{"compound": "Au3O4", "space_group": "P21/c", "method": "r2SCAN", "arithmetic mean of the phonon frequencies [cm⁻¹]": 303, "equivalent Debye temperature for the first phonon frequency moment [K]": 581, "widest gap in the phonon density of states [cm⁻¹]": 85, "vibrational energy at 0 K [meV atom⁻¹]": 56.3, "isochoric specific heat capacity (298 K) [kJ/(kg K)]": 0.215}
{"compound": "Cs2UO2Br4", "space_group": "P21/c", "method": "r²SCAN+rVV10", "average Cs vibrational frequency ωav [cm⁻¹]": 55, "average U vibrational frequency ωav [cm⁻¹]": 130, "average O vibrational frequency ωav [cm⁻¹]": 409, "average Br vibrational frequency ωav [cm⁻¹]": 91}
{"compound": "Ba4GaSbO8", "space_group": "Cmmm", "method": "r2SCAN", "average Ba vibrational frequency ωav [cm⁻¹]": 111, "average Ga vibrational frequency ωav [cm⁻¹]": 200, "average Sb vibrational frequency ωav [cm⁻¹]": 243, "average O vibrational frequency ωav [cm⁻¹]": 367}
{"compound": "RbBa2(N3)5", "space_group": "P2/c", "method": "r2SCAN", "average Rb vibrational frequency ωav [cm⁻¹]": 73, "average Ba vibrational frequency ωav [cm⁻¹]": 89, "average N vibrational frequency ωav [cm⁻¹]": 625}
{"compound": "Ca2P2Se6", "space_group": "R-3", "method": "r²SCAN+rVV10", "average Ca vibrational frequency ωav [cm⁻¹]": 175, "average P vibrational frequency ωav [cm⁻¹]": 383, "average Se vibrational frequency ωav [cm⁻¹]": 135}
{"compound": "Na5Co2S4Br", "space_group": "I4mm", "method": "r2SCAN", "average Na vibrational frequency ωav [cm⁻¹]": 156, "average Co vibrational frequency ωav [cm⁻¹]": 171, "average S vibrational frequency ωav [cm⁻¹]": 222, "average Br vibrational frequency ωav [cm⁻¹]": 76}
{"compound": "Hg3Se2Cl2", "space_group": "I213", "method": "r²SCAN+rVV10", "average Hg vibrational frequency ωav [cm⁻¹]": 69, "average Se vibrational frequency ωav [cm⁻¹]": 158, "average Cl vibrational frequency ωav [cm⁻¹]": 122}
{"compound": "Mg2Si2As3P", "space_group": "C2", "method": "r2SCAN", "average Mg vibrational frequency ωav [cm⁻¹]": 242, "average Si vibrational frequency ωav [cm⁻¹]": 341, "average As vibrational frequency ωav [cm⁻¹]": 169, "average P vibrational frequency ωav [cm⁻¹]": 288}